Computed values

| Formula | Space group | Method | Result |
|---|---|---|---|
| Y4SiGe3O14 | Pm | DFT-PBEsol | average volume per atom 13 Å^3/atom |
| CsK2TlF4 | Cm | DFT-r2SCAN | crystallographic density Dx 4.582 g/cm^3; average nearest-neighbour interatomic distance 2.620 angstrom; a 7.962 angstrom; b 7.983 angstrom; c 5.605 angstrom; angle between the a and c axes of the conventional cell 90.45 degrees |
| Mg4CuZn | I422 | DFT-HSE06 | computed band gap 0.0 eV |
| LiTe | P-1 | DFT-HSE06 | average volume per atom 28 Å^3/atom |